Crystal & Space group & Theory & Formation energy [eV per atom] \\
\hline
tetragonal Cu2 Ge2 Rh1 Si2 Ti2 & P4/nmm & r2SCAN & -0.39 \\